DFT results

With r2SCAN+rVV10, we obtain for RbAgPb2Br6 (R3) a computed band gap of 3.0 eV. Calculations on K2Pa2NpSe6 (C2/m) with HSE06 yield a computed band gap of 0.3 eV. With HSE06, we obtain for C8H8ClN3O5Ru (P-1, No. 2) a computed band gap of 3.4 eV. Calculations on RbMnICl6 (Cm, No. 8) with HSE06 yield a computed band gap of 1.2 eV. Calculations on V5Fe6Ga (Immm, No. 71) with r2SCAN yield a computed band gap of 0.0 eV. Calculations on CuPt3O8 (R-3m, No. 166) with r2SCAN+U+rVV10 yield a computed band gap of 0.0 eV. With HSE06, we obtain for Na4Ni3Sb2O10 (C2/m, No. 12) a computed band gap of 3.8 eV. With HSE06, we obtain for TlCuPO4 (C2/c, No. 15) a computed band gap of 3.4 eV.